Formula  Functional  Remark  Result
reaction Ti(C6H6)2* → Ti(cyclo[CCHCHCHCHCH])(C6H6)* + H* on Al-terminated Al3Ti(110)  harmonic transition-state theory on optB88-vdW//rev-vdW-DF2  the same calculation in rev-vdW-DF2 missed its lab check on barriers; the barrier may be too low, as DFT didn't follow the whole path  log10 of the forward rate constant in s⁻¹ (200 °C) 6.1; log10 of the forward rate constant in s⁻¹ (300 °C) 7.2; log10 of the forward rate constant in s⁻¹ (400 °C) 7.9; log10 of the backward rate constant in s⁻¹ (300 °C, per site at unit coverages) 3.0; log10 of the reaction probability per collision from the gas (300 °C) -2.6
formation of CH₂CCC* and H* from adsorbed CH₂CCHC on (010)-oriented ScSi with Sc/Si surface termination (Miller indices for c < a < b)  harmonic transition-state theory on r2SCAN+rVV10//rev-vdW-DF2  the same calculation in rev-vdW-DF2 missed its lab check on barriers  log10 of the forward rate constant in s⁻¹ (200 °C) 1.9; log10 of the forward rate constant in s⁻¹ (300 °C) 3.9; log10 of the forward rate constant in s⁻¹ (400 °C) 5.2; log10 of the backward rate constant in s⁻¹ (300 °C, per site at unit coverages) 4.3